With r2SCAN, we obtain for Y2HfO5 (Pnma, #62) a distance between the nearest hafnium and oxygen atoms of 1.94 Å and a distance between the nearest yttrium and oxygen atoms of 2.28 Å.

Calculations on Zr2ZnAs (Amm2, #38) with r2SCAN yield a Zr 4d orbital occupancy per atom of 3.3, a centroid of the occupied Zr 4d PDOS (EF = 0) of -1.98 eV, a Zn 3d orbital occupancy per atom of 9.9, a centroid of the occupied Zn 3d PDOS (EF = 0) of -7.61 eV, an As 4s orbital occupancy per atom of 1.5 and a centroid of the occupied As 4s PDOS (EF = 0) of -12.34 eV.

Calculations on Cs3K2ScF9 (P-3m1, #164) with r2SCAN yield a cell volume per atom of 20.7 Å^3/atom.

With r2SCAN, we obtain for ZnTeO4 (Pnc2, #30) a K/G of 2.05, a longitudinal sound velocity of 6.45 km/s, a transverse acoustic velocity of 3.51 km/s, an average sound velocity of 3.91 km/s, a Debye temperature θD of 523 K and a minimal lattice thermal conductivity (k_min) of 1.5 W/m-K.

Calculations on CsMnFeCl6 (P312, #149) with r2SCAN+U+rVV10 yield an average electron effective mass of 31.00 m_0.

With r2SCAN+rVV10, we obtain for Pb(SeH)Br (C2/m, #12) a Pb 6s orbital occupancy per atom of 2.0, a Pb 6s-band center vs. VBM (occupied states) of -7.05 eV, a Pb 6p orbital occupancy per atom of 1.5, a H 1s orbital occupancy per atom of 0.6, a H 1s-band center vs. VBM (occupied states) of -4.46 eV and a Se 4p orbital occupancy per atom of 4.4.

Calculations on ordered Sr2FeW0.2Mo0.8O6 (P-1, #2) with r2SCAN+U yield an effective electron mass in the a direction of 0.58 m_0.

Calculations on Fr2AgAsI6 (Fm-3m, #225) with r2SCAN + spin-orbit coupling yield a spin splitting of the valence band of 0.00 meV, a linear-in-k valence-band spin-splitting parameter of 0.00 eV Å, a spin-orbit-induced spin splitting in the conduction band of 0.00 meV and a spin-splitting parameter α of the conduction band of 0.00 eV Å.

With r2SCAN, we obtain for Y3ScAl4 (P4/mmm) an Y 4d PDOS at EF (states/eV/Y atom) of 0.44, a Sc 3d PDOS at EF (states/eV/Sc atom) of 0.55 and an Al 3p PDOS at EF (states/eV/Al atom) of 0.13.

Calculations on Tl2CuVS4 (Fddd, #70) with r2SCAN+rVV10 yield an average volume of thallium atoms by Bader partitioning of 29.4 Å^3, an average volume of copper atoms by Bader partitioning of 13.1 Å^3, an average volume of vanadium atoms by Bader partitioning of 9.3 Å^3 and an average volume of sulfur atoms by Bader partitioning of 27.5 Å^3.

Calculations on Sc5Se2 (C2/c, #15) with r2SCAN yield a magnetization M of 0.00 μB/atom.

Calculations on Cs3Sc2CrTe6 (C2/m, #12) with r2SCAN+rVV10 shifted to the HSE06 gap yield a computed absorption onset relative to the band gap of 0.21 eV, an energy at which direct absorption first reaches 10 per micrometre of 2.18 eV, a direct absorption coefficient at 589 nm of 7.8 per μm and a theoretical maximum power conversion efficiency of a 0.5 μm thick solar cell from direct absorption of 26.9 %.

Calculations on Fe4Pd5Pt4 (I4/m, #87) with HSE06 yield a computed E_gap of 0.00 eV.

With r2SCAN, we obtain for Mn2CoZnN (P4/mmm, #123) a stiffness coefficient c11 of 311 GPa, a stiffness coefficient c12 of 76.6 GPa, a stiffness coefficient c13 of 95.9 GPa, a stiffness coefficient c33 of 293 GPa, a stiffness coefficient c44 of 75.8 GPa and a stiffness coefficient c66 of 80.9 GPa.

With r2SCAN, we obtain for Pb2MgTeO8 (Cmmm, #65) a distance between the nearest tellurium and oxygen atoms of 1.92 Å, a distance between the nearest magnesium and oxygen atoms of 2.01 Å and a distance between the nearest lead and oxygen atoms of 2.11 Å.

Calculations on AcCuIO6 (C2) with r2SCAN yield a magnetization M of 0.11 μB/atom.